DFT results

| Formula | Space group | Case | Method | Calculated electronic band gap [eV] |
|---|---|---|---|---|
| TiV3Co4Si4 | Pm | -1.6% uniaxial strain along [100] | LDA | 0.00 |